formula; space group; system; functional; remark; top zone-centre optical mode [1/cm]
SrPbCdO2Br2; No. 8; fixed BaPbCdO2Br2 cell; SevenNet-l3i5 (machine-learned potential); without LO-TO splitting; 465